Calculated properties

* tetragonal zirconium oxysulfide (space group P4/nmm), evaluated at temperature T = 600 K: r2SCAN κ$_L$ along a in a single 100 nm grain 8.0 W/(m K), κ$_L$ along b in a single 100 nm grain 8.0 W/(m K), phonon thermal conductivity in the c direction inside one 100 nm grain 3.8 W/(m K)
* Ca3Si2O7 (space group P21/c), at 300 K: r2SCAN third- to second-order force ratio F$_3$/F$_2$ in percent at classical thermal displacements 15, Γ$_{4ph}$ as a percentage of Γ$_{total}$ for heat-carrying phonons 16, percentage contribution of tunneling to thermal conductivity 39
* YMg$_2$ZrAu$_4$ (space group P4/mmm): PBEsol with spin–orbit coupling ħω_max 31 meV
* SrMg$_2$P$_2$ (space group P$\bar{3}$m1), evaluated at temperature T = 300 K: r2SCAN median mean free path (MFP) of heat-conducting phonons 51 nm, median group speed of heat-conducting phonon modes 3.4 km/s, median lifetime of heat-carrying phonons 14 ps
* K$_2$CoV$_2$O$_7$ (space group P$\bar{4}$2$_1$m), evaluated at temperature T = 300 K: r2SCAN+U κ$_L$ along a in a single 100 nm grain 1.1 W/(m K), κ$_L$ along b in a single 100 nm grain 1.1 W/(m K), phonon thermal conductivity in the c direction inside one 100 nm grain 0.56 W/(m K)
* chalcopyrite copper gallium disulfide, n-type conduction: HSE06 with spin–orbit coupling Seebeck coefficient α for a doping density of 1e+18/cm³ at 600 K -378 μV K⁻¹, Seebeck coefficient α for a doping density of 1e+19/cm³ at 600 K -191 μV K⁻¹, Seebeck coefficient α for a doping density of 1e+20/cm³ at 600 K -62 μV K⁻¹
* SrVO(PO$_4$) (space group C2/c): r2SCAN+U phonon cutoff frequency 1091 cm-1, maximum ω$_{LO}$(Γ) 1088 cm-1, phonon band centre 436 cm-1, Debye characteristic temperature from the first moment of the phonon spectrum 836 K, largest phonon band gap 219 cm-1, zero-point energy 81.1 meV atom⁻¹
* TaB (space group Cmcm): r2SCAN resistivity temperature coefficient α at 300 K 0.44 % per K, specific electrical resistance at 77 K 0.90 micro-ohm cm, 8 nm wire resistivity at 300 K along the best of three axes 23 micro-ohm cm, current-weighted electron mean free path at 300 K 18 nm, Drude momentum relaxation time at 300 K 21 fs, Wiedemann–Franz electronic thermal conductivity at 300 K 81 W/(m K)
* CuAlSnSe4 (space group I-4): HSE06 with spin–orbit coupling intrinsic carrier concentration at 900 K 4.4e+15 cm^-3
* MgSb$_2$F$_{12}$ (magnesium hexafluoroantimonate) (space group P$\bar{1}$): r2SCAN+rVV10 r.m.s. amplitude of vibration of fluorine parallel to the a axis at 298 K 0.128 Å, root-mean-square displacement of fluorine atoms along b at 298 K 0.124 Å, 298 K rms displacement ⟨u_c²⟩^(1/2) of fluorine atoms 0.132 Å
* Sc$_4$Ti$_3$O$_{12}$ (space group P1), holes in the valence band: HSE06 with spin–orbit coupling highest power factor normalised by the relaxation time at 300 K 18 ×10¹⁰ W/(m K² s), highest power factor normalised by the relaxation time at 600 K 22 ×10¹⁰ W/(m K² s), highest power factor normalised by the relaxation time at 900 K 22 ×10¹⁰ W/(m K² s)
* YbHCl (space group P4/nmm): r2SCAN phonon contribution to the Helmholtz free energy (T = 50 K) 76 meV atom⁻¹, phonon contribution to the Helmholtz free energy (T = 100 K) 72 meV atom⁻¹, phonon contribution to the Helmholtz free energy (T = 200 K) 56 meV atom⁻¹, phonon contribution to the Helmholtz free energy (T = 298 K) 32 meV atom⁻¹, phonon contribution to the Helmholtz free energy (T = 600 K) -76 meV atom⁻¹, phonon contribution to the Helmholtz free energy (T = 1000 K) -271 meV atom⁻¹